First-principles data

1. missing O atom with N added, near the boundary of amorphous SiO2 on amorphous InGaZnO4 (model 2), a-InGaZnO4 side of interface 1, d = 2.3 Å: HSE06 (remark: one site in one model; this method missed its lab check) Fermi-contact term A_iso for N-14, atom of highest spin density, q = +3 23.4 MHz